Compound  Symmetry  System  Functional  Remark  Result
Mg3Pd  No. 185  neutral vacancy on the magnesium sublattice (site 2 of 4), 24 atoms/cell  r2SCAN  -  mean outward relaxation of the nearest neighbours around the defect -0.146 angstrom; largest displacement of a host atom 0.777 angstrom
Ni8Sb  I4/mmm  -  PBEsol  -  K0 213 GPa
Fe2PtPd  P4/mmm  (110) surface, 9.5 Å film  GAM  -  computed VBM–CBM gap 0.0 eV
C3N6Y2  No. 12  germanium at the carbon position (site 1 of 2), 1-in-9 replacement  HSE12  -  computed largest gap near EF 4.146 eV; computed electronic gap between occupied and empty levels 4.146 eV
Rb2KCoH6  Fm-3m  -  BLYP  -  computed largest gap near EF 1.918 eV; computed electronic gap between occupied and empty levels 1.918 eV
CoPdTi2  No. 123  niobium at the titanium position, 1-in-16 replacement  r2SCAN  -  mean density of states in a window of roughly ±0.4 eV centred on EF 0.871 states/eV per atom; spin polarization ratio near the Fermi energy 18.73 %; net magnetic moment of the simulation cell (spin only) 6.297 Bohr magnetons; largest single-site spin moment (m_max) 1.400 Bohr magnetons
MgO3V  No. 63  nickel at the vanadium position, dopant: Ni, 16.7%  r2SCAN  -  cell parameter a 5.250 angstrom; lattice parameter b 10.09 angstrom; cell parameter along the c axis 5.228 angstrom; mean separation between the doped site and its nearest neighbour (NN) 1.739 angstrom; per-atom volume change ΔV/V0 -0.098 %
W5Mo7  P2/m  neutral Mo vacancy (site 3 of 4), 24-atom cell  r2SCAN  -  mean outward relaxation of the nearest neighbours around the defect -0.017 angstrom; largest displacement of a host atom 0.031 angstrom
ordered In0.625Al0.375Sb  No. 8  neutral vacancy on the antimony sublattice (site 5 of 8), relative to the pure elements, supercell of 48 atoms  PBEsol  doubtful  formation enthalpy 2.0 eV
MnO6Pd2  No. 162  atomically thin sheet, 2 layers thick  OFR2  -  computed VBM–CBM gap 1.1 eV
RbKScSbTe4  P2/m  -  mBEEF  -  effective mass of electrons 0.24 m_0
K3NaCu2As2  Pm  Mg substituting for Na, 1 in 4  r²SCAN+rVV10+SOC  doubtful: it includes the strain energy of another functional's geometry  ΔE_sub 1.0 eV
Fe5Ni3PdPt  No. 99  -  PET-OMat-S (machine-learned potential)  -  frequency of the lowest Γ-point optical mode (negative values denote imaginary frequencies) 57.39 1/cm
Ta4AuSiC2  P-6m2  (11-20) surface, 7.9 Å film  SOGGA  -  mean density of states in a window of roughly ±0.2 eV centred on EF 0.480 states/eV per atom
Hf2MoN6Nb3  No. 38  -  PET-OMAD-S (machine-learned potential)  -  formation energy from the elements -1.4 eV atom⁻¹
S2SiTe3Y6  No. 12  (100) surface plane, 10.0 Å thick film  r2SCAN  -  mean nearest-neighbor separation 2.795 angstrom; slab thickness between the outermost nuclei 9.335 angstrom; shortest interatomic distance 2.635 angstrom
InAlS2  Ima2  (010) surface, 4.5 Å film  PBEsol  -  surface energy 0.5 J/m²
Cr5Sc  No. 12  -  PET-OMat-S (machine-learned potential)  -  cell volume per atom 13 Å^3/atom
Cu2MnZn6  No. 12  (100) surface plane, 10.5 Å thick film  r2SCAN  not the ground state  surface energy 1.2 J/m²
ordered Cd0.4Zn0.6S0.4Te0.6  No. 160  (11-20) surface plane, 6.3 Å thick film  PET-OMat-S (machine-learned potential)  -  surface energy 0.2 J/m²
tetragonal O3SnTi  -  copper at the tin position, 1-in-8 replacement  r2SCAN  -  cell parameter a 3.807 angstrom; cell parameter along the c axis 4.563 angstrom; avg. dopant–NN distance (4 neighbors) 1.939 angstrom; per-atom volume change ΔV/V0 -0.232 %
Co2Ni3Pd3  No. 8  neutral vacancy on the palladium sublattice (next to 2 Co, 6 Ni and 4 Pd), 24 atoms/cell  r2SCAN  -  mean outward relaxation of the nearest neighbours around the defect -0.063 angstrom; largest displacement of a host atom 0.116 angstrom
ordered Cd0.8Zn0.2S0.8Te0.2  No. 119  (100) surface plane, 6.2 Å thick film  BEEF-vdW  -  electron affinity 4.3 eV
AlAu3Sr2Zn4  No. 21  mercury at the gold position (5-fold site), 1-in-9 replacement  optB88-vdW  -  mean density of states in a window of roughly ±0.4 eV centred on EF 0.446 states/eV per atom
HfO6V2  No. 12  iron at the vanadium position, 1-in-6 replacement  PBEsol+DMFT  -  maximum dynamically screened moment of a d shell in the paramagnetic state 4.641 Bohr magnetons; maximum equal-time d-shell moment 4.678 Bohr magnetons
In3Ir4Sn3  No. 10  -  HISS  -  cell volume per atom 19 Å^3/atom
ordered Cd0.4Zn0.6S  No. 8  (010) surface plane, 7.8 Å thick film  r2SCAN  -  electron affinity 3.8 eV
GaMg8  No. 139  -  PBEsol  -  mean density of states in a window of roughly ±0.2 eV centred on EF 0.393 states/eV per atom; polycrystalline shear modulus in the Voigt-Reuss-Hill approximation 18.67 GPa; polycrystalline Young's modulus (Hill) 48.40 GPa; second-order elastic constant C11 70.27 GPa; second-order elastic constant C12 17.68 GPa; second-order elastic constant C13 31.35 GPa
Al4Co3Pt  No. 123  zinc at the aluminum position, 1-in-16 replacement  HSE06  -  ΔE_sub 1.1 eV
MgSc5Ir4  P4/mmm  -  r²SCAN+SOC  -  mean density of states in a window of roughly ±0.2 eV centred on EF 0.307 states/eV per atom
Be3MgPo4  No. 215  -  PBEsol  doubtful  static k value 11
rock-salt manganese mononitride  No. 225  bismuth at the manganese position, 1-in-16 replacement  LDA  not the ground state  mean density of states in a window of roughly ±0.4 eV centred on EF 0.654 states/eV per atom; spin polarization ratio near the Fermi energy 1.31 %; largest single-site spin moment (m_max) 3.006 Bohr magnetons